When Bi2SrTe4 (R-3m, #166) is calculated with r2SCAN+rVV10, the monolayer electron affinity is 4.33 eV, the layer height h from lowest to highest nucleus is 11.45 Å, the lattice strain on going from bulk to free-standing monolayer is -0.4 %, the interlayer d-spacing of the bulk is 14.39 Å and the minimum interlayer atom–atom distance is 3.94 Å.